Q: What does r²SCAN+rVV10 give for a freestanding ZrO2 membrane with (001) faces and 6 cation layers, derived from the antipolar orthorhombic Pbca polymorph (10.1 × 5.3 × 5.1 Å cell setting, bare surfaces, 1 Zr replaced by Sr in the topmost cation layer and 1 O removed from the slab per 53 Å² cell) (remark: not checked against measurements)?
A: The energy to dissolve NaCl-structure SrO in the host and precipitate monoclinic ZrO2 is -1.169 eV per Sr and the doping-induced shift of the dopant-side vacuum level relative to the far-side vacuum level is -0.61 eV.

Q: What does r²SCAN+rVV10 give for a freestanding (111)-oriented monoclinic Hf0.5Zr0.5O2 (P21/c) thin film with a thickness of 6 cation layers (Hf and Zr alternating plane by plane, bare surfaces, 1 Sr on Hf sites and 1 O vacancy per 49 Å² lateral cell, dopants in the middle layers) (remark: not checked against measurements)?
A: The energy to dissolve NaCl-structure SrO in the host and precipitate monoclinic HfO2 is 1.506 eV per Sr and the absolute change in vacuum-level offset upon doping is 0.35 eV.